Au3In4Sb2 [Immm, no. 71], (100) surface plane, 9.3 Å thick film by HISS → calculated E_g 0.0 eV
PbSnS2 [C2/m, no. 12], (010) surface plane, 10.3 Å thick film by HSE06 → calculated E_g 0.2 eV [experiment: bulk PbSnS2 (Pnma): optical gap = 1.05 eV]
Rh8Al [I4/mmm], (110) surface, 5.7 Å film by r2SCAN+D3(BJ) → calculated E_g 0.0 eV
Zr2FeSi2 [P4/mbm], (100) surface, 12.3 Å film by r2SCAN+rVV10 → calculated E_g 0.0 eV
TiRh2, (010)-oriented film, about 8 Å thick, with nickel in place of the outermost rhodium by HISS → calculated E_g 0.0 eV
La2O3 [R-3c, no. 167], (0001) surface plane, 7.7 Å thick film by r2SCAN → calculated E_g 2.8 eV [experiment: bulk La2O3 (P-3m1): band gap = 5.5 eV]
RuOsTe2Se2 [C2, no. 5] by AM05 → calculated E_g 0.0 eV
CdZnO2 [Pna21] by HSE06 → calculated E_g 1.6 eV
MnBeTe2 [Cm, no. 8] by LDA (remark: not the ground state) → calculated E_g 0.0 eV
Ba3NF3 [P21/m, no. 11], (010) surface plane, 4.0 Å thick film by HISS → calculated E_g 1.9 eV
ordered AtBr0.5Cl2.5 [Cm, no. 8] by HSE06+D3(BJ) (remark: doubtful: it relaxed to a cell whose proportions differ from the given one's by over 8%) → calculated E_g 2.3 eV
Ag8Sn3 [C2/m, no. 12] by HISS → calculated E_g 0.0 eV
IrIn2 [I4/mcm, no. 140], (101) surface plane, 8.5 Å thick film by HSE06 → calculated E_g 0.0 eV
Au3Sn2 [Fdd2, no. 43], (100) surface plane, 8.6 Å thick film by OFR2 → calculated E_g 0.0 eV
Ti4FeRh [P4/mmm, no. 123], (101) surface plane, 5.7 Å thick film by r2SCAN → calculated E_g 0.0 eV
Al3InAsSb3 [Cm] by OFR2 → calculated E_g 1.0 eV
BaPbZr2O6 [Imm2] by HSE06 → calculated E_g 4.8 eV
NaLiZnO2 [C2/m, no. 12], (100) surface plane, 10.5 Å thick film by PBEsol → calculated E_g 1.8 eV
BaAgPdZn2 [F222, no. 22] by HSE06 → calculated E_g 0.0 eV
RbLiZnO2 [C2/m, no. 12] by PBEsol → calculated E_g 2.2 eV
CaC6 [R-3m], (10-10) surface, 6.2 Å film by PBEsol → calculated E_g 0.0 eV [experiment: bulk CaC6 (R-3m): band gap = 0 eV (a metal, no gap)]
V3Mo3Al [P-1] by HSE12 → calculated E_g 0.0 eV
rhombohedral Bi2Te3 [R-3m, no. 166] by HSE06 → calculated E_g 0.8 eV [experiment: band gap = 0.13 eV (tetradymite-type, 300 K)]
AgAl [Fd-3m, no. 227], (001) surface plane, 10.0 Å thick film by HISS → calculated E_g 0.0 eV